Computed values

Compound; Space group; System; Method; Remark; S(600 K) from paramagnetic DMFT [μV K⁻¹]
Ti6MnFe14Si7; #148; double counting: fixed, bands: r2scan, kelvin: 600; r2SCAN+DMFT at 600 K with a fixed double counting, paramagnetic, with an assumed rate for phonons; sensitive to the assumed scattering; -99
ScMnCo4Al2; #123; double counting: fixed, bands: r2scan, kelvin: 600; r2SCAN+DMFT at 600 K with a fixed double counting, paramagnetic, with an assumed rate for phonons; sensitive to the assumed scattering; -30